* amorphous InGaZnO4 of low density (5.53 g/cm³), O atom (bonded to 1 In, 1 Ga and 1 Zn; 2.91 Å from the defect) at interstitial H (charge -1; as H on metal; nearest metals Zn at 1.6 Å, Zn at 1.7 Å, Zn at 2.9 Å, Zn at 3.1 Å and In at 3.3 Å): r2SCAN meta-GGA (remark: such values missed their lab check; a learned potential made the glass; usually not the lowest form at this charge) quadrupole coupling C_Q of ¹⁷O 4.16 MHz, field-gradient asymmetry η 0.26
* amorphous SiO₂ with 4.1 OH per 100 Å² of surface, reaction [C4H10O2Si]H* + Hf(NMe2)4 → [C4H10O2Si]Hf(NMe2)3* + HNMe2 (Hf(NMe2)4 = tetrakis(dimethylamido)hafnium) at a full inhibitor layer of butyltrihydroxysilane (bound by Si(nBu)(OH)3 + H* → SiC4H11O2* + H2O; 2.8 per nm²), 1.45 nm² supercell, gas pressure 10 Pa: transition-state theory on optB88-vdW//r2SCAN+rVV10 (remark: not checked against measurements; an upper limit; one patch of a glass that a learned potential made; the slab has a lower form; with estimated vibrations) Arrhenius activation energy of desorption of the gaseous product (250 °C) 0.62 eV, log10 of the rate constant of desorption of the gaseous product in s⁻¹ (250 °C) 10.8, log10 of the reaction probability per collision (250 °C) 0.0